Computed values

Q: What does r2SCAN+rVV10 give for an unsupported monoclinic θ-Al$_{2}$O$_{3}$($\bar{2}$01) film (C2/m, 2 cation layers) (indices based on a 11.8 × 2.9 × 5.6 Å unit cell, bare surfaces) (remark: not checked against measurements; the film left that phase as it relaxed, and what it became depends on the search)?
A: The mean QTAIM charge of the cations in cation plane 1 from the surface with the higher vacuum level is 2.49 e and the mean QTAIM charge of the cations in cation plane 2 from the surface with the higher vacuum level is 2.49 e.

Q: What does DFT (r2SCAN) give for F on O's site in amorphous In-Ga-Zn oxide (In:Ga:Zn = 4:1:1) (Fermi level at the conduction band minimum, against ½F2 and ½O2) (remark: a learned potential made the glass; not checked against measurements; the sites that gave a value needn't be typical; some sites trap no further electrons; some of its traps are shallow in r2SCAN, and may ionise in a larger cell)?
A: The standard deviation of the defect formation energy across sites (q = -1) is 0.73 eV.